According to ωB97M(2) with measured sublimation enthalpies, the reaction MoO2(acac)2(g) → Mo(s) + 2 C2H2(g) + 6 CO(g) + 5 H2(g) (acac: acetylacetonate) (remark: the same calculation in ωB97M-V missed its lab check) has a reaction enthalpy at 298 K of 11.14 eV.
According to CCSD(T) with measured sublimation enthalpies, the reaction RuCl2(CO)3(g) + CH3OH(g) → Ru(s) + HCHO(g) + 3 CO(g) + 2 HCl(g) has a reaction enthalpy at 298 K of 1.88 eV.
At the CCSD(T) with measured sublimation enthalpies level, the reaction 1/2 [RhCl(CO)2]2(g) → Rh(s) + 2 CO(g) + Cl(g) shows a reaction enthalpy at 298 K of 3.08 eV.
According to CCSD(T) with measured sublimation enthalpies, the reaction Ir(acac)(CO)2(g) → Ir(s) + 3/2 C2H4(g) + 4 CO(g) + 1/2 H2(g) (acac: acetylacetonate) has a reaction enthalpy at 298 K of 3.19 eV.